Simulation summary

tetragonal Mg₂RbAgF₆ (space group No. 123), (1,1) superlattice; PBE; K0 72 GPa
tetragonal ordered GaAs₀.₅P₀.₅ (space group No. 115), (3,3) superlattice; GFN1-xTB (tight binding); K0 63 GPa
rock-salt HfN (space group No. 225); r²SCAN; K0 284 GPa; vs experimental value: bulk modulus = 306 GPa (rock salt, from single-crystal elastic constants)
Al3Ga3As2Sb4 (space group Pm), 1 + 1 superlattice; PET-OMat-S (machine-learned potential); K0 50 GPa
orthorhombic ZrTi₂VSi₄ (space group No. 47); PET-OMAD-S (machine-learned potential); K0 136 GPa
hexagonal ZrMoN₂ (space group No. 187); PET-MAD-S 1.6 (machine-learned potential); K0 247 GPa
orthorhombic VCrS₄ (space group No. 17), (2,2) superlattice; MACE-MPA-0 (machine-learned potential); K0 18 GPa
trigonal TaSnC₂ (space group No. 156), (2,2) superlattice; SevenNet-0 (machine-learned potential); K0 160 GPa